Calculated properties

gaseous NbCl5(py)⁺, doublet, cation of: pentachloro(pyridine)niobium / ωB97X-D3(BJ) / energy of zero-point vibrations: 2.706 eV
gaseous Mg(OiPr)2⁺, doublet, cation of: diisopropoxomagnesium / ωB97X-D3(BJ) / energy of zero-point vibrations: 5.287 eV